DFT results

According to rev-vdW-DF2 with HSE06 band edges, the point defect Re_Zn in zinc telluride (each chemical potential set to the energy per atom of the pure element) (remark: not checked against measurements) has a formation energy with Fermi level in mid gap of 4.63 eV and a most stable charge with Fermi level in mid gap of 1 e.
According to rev-vdW-DF2 with HSE06 band edges, the point defect F_i in monoclinic hafnium(IV) oxide (P21/c) (each chemical potential set to the energy per atom of the pure element) (remark: a lower state may be missing; not checked against measurements) has a formation energy with Fermi level in mid gap of -1.54 eV and a most stable charge with Fermi level in mid gap of -1 e.
At the r²SCAN+rVV10 with HSE06 band edges level, the point defect C_S in 3R-moly disulfide (Wyckoff 3a site with 3 Mo neighbours, mean distance 2.40 Å, chemical potentials set to the elemental phases) (remark: not checked against measurements) shows a formation energy with Fermi level in mid gap of 3.84 eV and a most stable charge with Fermi level in mid gap of -1 e.
At the HSE06 hybrid DFT level, Sc on B's site in h-BN (P63/mmc) (with the pure elements as reservoirs) (remark: a hybrid suits this metal reservoir poorly; not checked against measurements) shows a formation energy with Fermi level in mid gap of 2.64 eV, a most stable charge with Fermi level in mid gap of 0.00 e, a formation energy with Fermi level at valence band top (charge +1) of 2.28 eV, a formation energy with Fermi level at valence band top (charge 0) of 2.64 eV and a formation energy with Fermi level at valence band top (charge -1) of 7.65 eV.
At the r²SCAN with HSE06 band edges level, the point defect H_i in tausonite (strontium titanium trioxide) (each chemical potential set to the energy per atom of the pure element) (remark: a lower state may be missing; not checked against measurements) shows a formation energy with Fermi level in mid gap of -0.39 eV and a most stable charge with Fermi level in mid gap of 1 e.
According to r²SCAN+rVV10 with HSE06 band edges, the point defect Ru_Al in AlAs4In3 (P-43m) (ordered phase of the alloy, optimal growth conditions for incorporation, chemical potentials of -0.63 eV (Ru) and -0.83 eV (Al) relative to their elemental references) (remark: not checked against measurements) has a formation energy with Fermi level in mid gap of 2.32 eV.
At the r²SCAN+rVV10 with HSE06 band edges level, the point defect Si_i in gallium(III) antimonide (each chemical potential set to the energy per atom of the pure element) (remark: an unsure finite-size correction; a lower state may be missing; not checked against measurements) shows a formation energy with Fermi level in mid gap of 3.40 eV and a most stable charge with Fermi level in mid gap of 2 e.
At the r²SCAN+rVV10 with HSE06 band edges level, Si on Sb's site in AlSb (F-43m) (with the pure elements as reservoirs) (remark: not checked against measurements) shows a formation energy with Fermi level in mid gap of 0.84 eV and a most stable charge with Fermi level in mid gap of -1 e.
According to r²SCAN with HSE06 band edges, Ba on Al's site in wurtzite AlN (P63mc) (with the pure elements as reservoirs) (remark: not converged with the cell's size; not checked against measurements) has a formation energy with Fermi level in mid gap of 6.62 eV and a most stable charge with Fermi level in mid gap of -1 e.
According to rev-vdW-DF2 with HSE06 band edges, the point defect Pd_i in β-trisilicon tetranitride (P63/m) (each chemical potential set to the energy per atom of the pure element) (remark: a lower state may be missing; not checked against measurements) has a formation energy with Fermi level in mid gap of 2.59 eV and a most stable charge with Fermi level in mid gap of 0.00 e.
At the HSE06 hybrid DFT level, the point defect Sc_Si in β-carborundum (each chemical potential set to the energy per atom of the pure element) (remark: a hybrid suits this metal reservoir poorly; not checked against measurements) shows a formation energy with Fermi level in mid gap of 2.63 eV, a most stable charge with Fermi level in mid gap of -1 e, a formation energy with Fermi level at valence band top (charge 0) of 3.19 eV and a formation energy with Fermi level at valence band top (charge -1) of 3.74 eV.
According to r²SCAN with HSE06 band edges, the point defect P_i in hafnium zirconate (P-1) (ordered alloy, elemental reference states for all atomic chemical potentials) (remark: a lower state may be missing; not checked against measurements) has a formation energy with Fermi level in mid gap of 2.06 eV and a most stable charge with Fermi level in mid gap of 3 e.
According to HSE06 hybrid DFT, the point defect Au_i in polar orthorhombic zirconium(IV) oxide (each chemical potential set to the energy per atom of the pure element) (remark: a lower state may be missing; not checked against measurements) has a formation energy with Fermi level in mid gap of 6.82 eV, a most stable charge with Fermi level in mid gap of 1 e, a formation energy with Fermi level at valence band top (charge +4) of -0.05 eV, a formation energy with Fermi level at valence band top (charge +3) of 0.39 eV and a formation energy with Fermi level at valence band top (charge +1) of 4.06 eV.
According to rev-vdW-DF2 with HSE06 band edges, the point defect Mg_i in IGZO (R3m) (each chemical potential set to the energy per atom of the pure element) (remark: a lower state may be missing; not checked against measurements) has a formation energy with Fermi level in mid gap of -2.84 eV and a most stable charge with Fermi level in mid gap of 2 e.
According to r²SCAN with HSE06 band edges, the point defect Ta_i in tungstia (P21/c) (each chemical potential set to the energy per atom of the pure element) (remark: a lower state may be missing; an unsure finite-size correction; not checked against measurements) has a formation energy with Fermi level in mid gap of -9.28 eV and a most stable charge with Fermi level in mid gap of 5 e.
According to HSE06 hybrid DFT, the point defect Si_Te in alpha-diarsenic tritelluride (C2/m) (at the 4i position with 3 As nearest neighbours, average bond length 2.82 Å, with elemental reservoirs) (remark: a lower state may be missing; not checked against measurements) has a formation energy with Fermi level in mid gap of 1.24 eV, a most stable charge with Fermi level in mid gap of -2 e, a formation energy with Fermi level at valence band top (charge 0) of 1.40 eV and a formation energy with Fermi level at valence band top (charge -2) of 2.00 eV.
At the rev-vdW-DF2 with HSE06 band edges level, the point defect Si_i in tetragonal barium metatitanate (each chemical potential set to the energy per atom of the pure element) (remark: the perfect host is probably unstable at 0 K; a lower state may be missing; not checked against measurements) shows a formation energy with Fermi level in mid gap of -1.07 eV and a most stable charge with Fermi level in mid gap of 4 e.
At the HSE06 hybrid DFT level, the point defect P_i in C-type dysprosium sesquioxide (each chemical potential set to the energy per atom of the pure element) (remark: a lower state may be missing; the guest's 4f shell is frozen; not checked against measurements) shows a formation energy with Fermi level in mid gap of 2.27 eV, a most stable charge with Fermi level in mid gap of 3 e, a formation energy with Fermi level at valence band top (charge +3) of -5.93 eV, a formation energy with Fermi level at valence band top (charge +1) of 0.72 eV, a formation energy with Fermi level at valence band top (charge -1) of 8.16 eV and a formation energy with Fermi level at valence band top (charge -3) of 16.31 eV.
At the HSE06 hybrid DFT level, the point defect P_Se in diarsenic triselenide (C2/m) (at the 4i position with 3 As nearest neighbours, average bond length 2.64 Å, with elemental reservoirs) (remark: not checked against measurements) shows a formation energy with Fermi level in mid gap of 0.59 eV, a most stable charge with Fermi level in mid gap of -1 e, a formation energy with Fermi level at valence band top (charge +1) of 0.65 eV and a formation energy with Fermi level at valence band top (charge -1) of 1.10 eV.
At the rev-vdW-DF2 with HSE06 band edges level, Zn on B's site in Al7BN8 (Cm) (an ordered alloy, with the pure elements as reservoirs) (remark: not converged with the cell's size; not checked against measurements) shows a formation energy with Fermi level in mid gap of 0.45 eV and a most stable charge with Fermi level in mid gap of -1 e.
According to r²SCAN with HSE06 band edges, the point defect Rh_Ga in gallium mononitride (each chemical potential set to the energy per atom of the pure element) (remark: not checked against measurements) has a formation energy with Fermi level in mid gap of 4.82 eV and a most stable charge with Fermi level in mid gap of 1 e.
At the r²SCAN with HSE06 band edges level, vanadium (V, which isn't a vacancy) on Si's site in α-quartz SiO2 (P3221) (with the pure elements as reservoirs) (remark: not checked against measurements) shows a formation energy with Fermi level in mid gap of 2.15 eV and a most stable charge with Fermi level in mid gap of 0.00 e.
According to HSE06 hybrid DFT, the point defect Ag_i in elemental silicon (each chemical potential set to the energy per atom of the pure element) (remark: a lower state may be missing; not checked against measurements) has a formation energy with Fermi level in mid gap of 2.40 eV, a most stable charge with Fermi level in mid gap of 1 e and a formation energy with Fermi level at valence band top (charge +1) of 1.83 eV.
According to r²SCAN with HSE06 band edges, the point defect As_Zn in zinc monoselenide (each chemical potential set to the energy per atom of the pure element) (remark: not checked against measurements) has a formation energy with Fermi level in mid gap of 2.99 eV and a most stable charge with Fermi level in mid gap of 1 e.